DFT results

crystal	case	theory	remark	result
0.75 ML Ir/fcc Ir(111) with random lattice-site occupation	2 structures sampled and averaged, surface repeat unit of 102 Å²	r2SCAN + Boltzmann transport	this method missed its lab check	drift-momentum loss fraction 1 − p on electron scattering (specular = 0) 0.838; slope of film resistivity versus inverse thickness per surface, thick-film limit 4.91 μΩ cm nm
bcc-Mo(211) + 1 H adatom/cell	in-plane cell area 146 Å²	PBEsol + Boltzmann transport	the same calculation in r2SCAN missed its lab check	drift-momentum loss fraction 1 − p on electron scattering (specular = 0) 0.491; Δρ·d per surface, thick-film limit, averaged over current directions 5.47 μΩ cm nm; thickness-normalized surface resistivity contribution, Δρ·t per surface, thick film, [1-1-1] current direction 4.55 μΩ cm nm; thickness-normalized surface resistivity contribution, Δρ·t per surface, thick film, [01-1] current direction 6.39 μΩ cm nm; per-defect diffuse scattering cross section 9.4 Å²; Δ(ρt) relative to the clean surface, per defect per nm² 1.04 μΩ cm nm
hcp Ru(10-11) with a flat, clean surface	termination with d₁₂ = 0.34 Å as cut, surface area per cell 105 Å²	r2SCAN + Boltzmann transport	this method missed its lab check	drift-momentum loss fraction 1 − p on electron scattering (specular = 0) 0.522; Δρ·d per surface, thick-film limit, averaged over current directions 4.71 μΩ cm nm; thickness-normalized surface resistivity contribution, Δρ·t per surface, thick film, [1-210] current direction 3.97 μΩ cm nm; thickness-normalized surface resistivity contribution, Δρ·t per surface, thick film, [10-1-2] current direction 5.45 μΩ cm nm; 1 - p, unrelaxed (0 for a specular surface) 0.526; Δρ·d per surface, thick-film limit, p = 0 9.01 μΩ cm nm
RhAl (CsCl-type) (110) plane, no roughness or adsorbates	primitive in-plane cell	r2SCAN + Boltzmann transport	this method missed its lab check on pure metals	drift-momentum loss fraction 1 − p on electron scattering (specular = 0) 0.102; Δρ·d per surface, thick-film limit, averaged over current directions 2.88 μΩ cm nm; thickness-normalized surface resistivity contribution, Δρ·t per surface, thick film, [001] current direction 1.75 μΩ cm nm; thickness-normalized surface resistivity contribution, Δρ·t per surface, thick film, [1-10] current direction 4.01 μΩ cm nm; 1 - p, unrelaxed (0 for a specular surface) 0.093; Δρ·d per surface, thick-film limit, p = 0 28.30 μΩ cm nm